* CuAl2O4 (space group Fd-3m): PBE cell parameter a 8.168 Å, theoretical density 4.425 g/cm^3, mean nearest-neighbour distance 1.936 Å, average distance from Cu to its 4 nearest neighbors 1.976 Å; vs measured: a = 8.09 Å (H1_1 (spinel type), diffraction), density 4532 kg/m³ (293 K)